r²SCAN run on amorphous In-Ga oxide (In:Ga = 2:1), In atom (bonded to 6 O; 2.58 Å from the defect) at an O vacancy (charge +2; the missing O was bonded to 3 In and 1 Ga; nearest metals Ga at 1.8 Å, In at 2.1 Å, In at 2.1 Å, In at 2.6 Å and Ga at 3.8 Å) (remark: not checked against measurements; a learned potential made the glass; includes a lasting rearrangement of the glass; without the cell's charged background, about 0.2 eV higher per unit of positive charge; with the core hole its sign may differ) finished: initial-state ΔBE(In 1s) vs. the In mean in the defect-free film = -0.42 eV, In 1s BE shift (initial state only, same atom, defective minus pristine) = -0.34 eV